Computed values

KNa2Sn2I7 (Imm2) by r2SCAN+rVV10 -> minimum tin–iodine bond distance d$_{min}$ 2.99 Å, minimum sodium–iodine bond distance d$_{min}$ 3.14 Å, minimum potassium–iodine bond distance d$_{min}$ 3.70 Å
β-thallium triborate by HSE06 -> computed min. direct gap 5.58 eV, computed band gap in the presence of spin-orbit coupling 5.00 eV, computed E$_{g}$^dir (with SOC) 5.20 eV
Co2(TeO3)F2 (Pnma) by r2SCAN+U -> Pugh's ratio B/G 1.87, longitudinal wave velocity 5.05 km/s, speed of sound (transverse waves) 2.82 km/s, Debye-averaged speed of sound 3.14 km/s, Debye temperature T$_{D}$ 402 K, minimum lattice thermal conductivity κ$_{min}$ 1.1 W/m·K
C$_{17}$H$_{11}$NO (Pc) by r2SCAN -> bandgap (r2SCAN, SOC not included) 1.83 eV